Calculated properties

Task: estimate the r2SCAN+D3(BJ) result for a neutral Se vacancy (next to 1 Sn and 2 Ta) in TaSn2S4Se2 (P1, No. 1) (supercell of 36 atoms).
Answer: density of states within about 0.4 eV of the Fermi level 0.242 states/eV per atom

Q: What does r²SCAN give for a (110)-oriented surface of Ti2Mo2Rh (I4/mmm, No. 139) (4.4 Å thick film)?
A: The density of states within about 0.2 eV of the Fermi level is 1.241 states/eV per atom.

Q: What does HSE12s give for Ti2V3Mo2 (C2/m, No. 12)?
A: The theoretical band gap is 0.00 eV.

Q: What does HSE06 give for O substituting for F in CsReF6 (R-3) (1 in 18)?
A: The theoretical widest gap near the Fermi level is 2.933 eV, the theoretical gap between filled and empty levels is 1.869 eV, the net spin moment of the cell is 5 μB and the largest spin moment on one atom is 1.721 μB.

Task: estimate the DD-PBE0 result for a Bi-on-Sn substitution in Sr2ZrSnO6 (P2_1/c, No. 14) (on 1 of 4 sublattice sites).
Answer: theoretical widest gap near the Fermi level 2.306 eV and theoretical gap between filled and empty levels 0.000 eV

Task: estimate the r²SCAN result for Sr2Sb2O7 (Cmcm, No. 63).
Answer: lattice constant a 3.953 Å, lattice constant b 27.45 Å, lattice constant c 5.689 Å, density 5.711 g/cm³, mean distance to the nearest neighbour 2.048 Å and mean distance from Sr to its 6 nearest neighbours 2.580 Å

Task: estimate the optPBE-vdW result for Bi substituting for Ta in TaWSSe3 (P-6m2) (1 in 6).
Answer: density of states within about 0.4 eV of the Fermi level 0.357 states/eV per atom

Q: What does r2SCAN+rVV10 give for ordered Sn0.5Ge0.5Si2N4 (Pm, No. 6) (remark: doubtful: it includes the strain energy of another functional's geometry)?
A: The energy of mixing from SnSi2N4 and GeSi2N4 in the Pm structure is 13.73 meV/atom.

Q: What does HSE06 give for a neutral Ge vacancy (site 3 of 3) in La2Pt3InGe4 (P-4m2) (30-atom cell, from the pure elements) (remark: doubtful: it includes the strain energy of another functional's geometry)?
A: The defect formation energy is 1.26 eV.

Task: estimate the optB88-vdW result for a neutral Pd vacancy (site 2 of 4) in MoPd9Ag2 (P4/mmm, No. 123) (24-atom simulation cell, with respect to the elemental phases) (remark: doubtful: it includes the strain energy of another functional's geometry).
Answer: defect formation energy 1.03 eV

Task: estimate the HSEsol result for a (110)-oriented surface of Ti5Rh4Pt (P4/mmm, No. 123) (8.2 Å thick film) (remark: doubtful: it includes the strain energy of another functional's geometry).
Answer: surface energy 2.28 J/m²

Q: What does PBEsol give for a Mn-on-Fe substitution in Ru4FeAl3 (P4/mmm, No. 123) (on 1 of 4 sublattice sites)?
A: The substitution energy is -0.39 eV.